Simulation summary

Q: What does HSE06 give for interstitial Ni in luzonite Ga3AlAs4 (space group P-43m) (an ordered alloy)?
A: The distance from the Ni atom to its nearest neighbour, As (charge +1) is 2.34 Å.

Task: estimate the LAK on r²SCAN geometries result for an O atom (bonded to 3 Ga; 3.79 Å from the defect) at interstitial H (charge +1; as a hydroxyl; nearest metals Ga at 2.4 Å, Ga at 2.5 Å, Ga at 2.6 Å, Ga at 2.8 Å and Ga at 3.1 Å) in a-InGaO (In:Ga = 1:5) (remark: such values missed their lab check; a learned potential made the glass; includes a lasting rearrangement of the glass).
Answer: quadrupole coupling C_Q of ¹⁷O 6.33 MHz

Q: What does r2SCAN give for an O atom (bonded to 4 Zn; 3.02 Å from the defect) at an O vacancy with two H 4.3 Å away (charge 0; as two H on metals; the missing O was bonded to 4 In; the metals nearest to the vacant site are In at 2.2 Å, In at 2.7 Å, In at 2.7 Å, In at 2.9 Å and Zn at 3.0 Å) in a-InZnO (In:Zn = 1:2) (remark: not checked against measurements; a learned potential made the glass; includes a lasting rearrangement of the glass; with the core hole its sign may differ)?
A: The initial-state O 1s binding-energy shift (relative to its element's mean in the defect-free film) is -0.04 eV and the initial-state O 1s binding-energy shift (relative to the same atom without the defect) is -0.22 eV.

Q: What does r²SCAN+rVV10//rev-vdW-DF2 give for the reaction CO* → C* + O* on Si-terminated NiSi2(111) precovered with 15.6 Si per nm² (1.15 nm² cell) (remark: not checked against measurements; the surface itself rearranges; an adsorbed state may be short-lived)?
A: The reaction energy (each species adsorbed separately) is -0.44 eV.

Q: What does ωB97X-D3(BJ) give for gaseous MgCp(CF3) (name: (cyclopentadienyl)(trifluoromethyl)magnesium)?
A: The Hirshfeld charge on the Mg atom is 0.58 e, the Hirshfeld charge on the cyclopentadienyl ligand is -0.17 e and the Hirshfeld charge on the trifluoromethyl ligand is -0.41 e.

Task: estimate the rev-vdW-DF2 result for MoO2F2 on Mo(110) with 7.1 preadsorbed CH3 per nm² (1.12 nm² cell).
Answer: net Bader charge on the adsorbate -2.06 e, work function change on adsorption 0.86 eV and highest harmonic wavenumber of the adsorbate 581 cm-1

Q: What does optB88-vdW//rev-vdW-DF2 give for AlCl3 adsorbed on Al/Co-terminated CoAl(110) precovered with 17.6 Co per nm² (0.91 nm² cell) (remark: the same calculation in rev-vdW-DF2 missed its lab check on clean surfaces; an adsorbed state may be short-lived; it may split as it lands)?
A: The adsorption energy (negative if bound) is -2.21 eV.

Q: What does r²SCAN+rVV10 give for the band of the Ga-O stretch of O bonded to Ga and Hf (mixed with the bend of OH bonded to Hf; the lower in wavenumber of 2 such; 2 modes per cell) at the reacting site after the step Hf-O-H* + GaMe3 → Hf-O-GaMe2* + CH4 (earlier: HfCl4 binds at O-H and loses Cl as HCl, then H2O replaces the grafted group's Cl with OH, releasing HCl (three times)) on α-cristobalite SiO2(101) with 4.9 single silanols per nm² (1.6 nm² cell) (remark: the product may have lower forms; less sure, as it couples to atoms that were held)?
A: The share of the named motion in the band is 21 %.